## β-Ga2O3 (C2/m), Be on Ga's site next to In on Ga's site, charge -1, on the Ga site with 4 O at 1.84 to 1.87 Å and the Ga site with 6 O at 1.94 to 2.07 Å
DFT (r2SCAN) results
remark: such values missed their lab check
ΔE_B(O 1s) w.r.t. perfect bulk (initial-state approx., 1 atom, 3.2 Å from defect center): -0.31 eV
ΔE_B(O 1s) w.r.t. perfect bulk (initial-state approx., 1 atom, 3.8 Å from defect center): -0.34 eV